low-density amorphous InGaZnO₄ (5.53 g/cm³), O atom (bonded to 2 In, 1 Ga and 1 Zn at 1.82 to 2.49 Å), defect-free, quenched sample 2 by r2SCAN with semicore states (remark: such values missed their lab check; a learned potential made the glass) => electric quadrupole coupling constant C_Q of the O-17 nucleus 2.96 MHz